{"compound": "rhombohedral NiCu3", "space_group": "No. 166", "system": "(0001) surface plane, terminated by Cu over Cu and Ni", "method": "DFT-r2SCAN", "work function [eV]": 4.88}
{"compound": "monoclinic NdP5", "space_group": "No. 11", "system": "(110) surface plane, terminated by NdP over P, from the bulk band edges", "method": "DFT-r2SCAN", "remark": "4f levels left out", "ionization energy [eV]": 4.45}
{"compound": "orthorhombic PdSi2", "space_group": "No. 64", "system": "(001) surface plane, terminated by Si over 2 Pd", "method": "DFT-r2SCAN", "work function [eV]": 4.76}
{"compound": "monoclinic Bi2CuSbO6", "space_group": "No. 14", "system": "self-localized electron", "method": "DFT-r2SCAN", "trapping energy [eV]": 0.39, "level below conduction band [eV]": 1.59, "distortion energy [eV]": 1.20}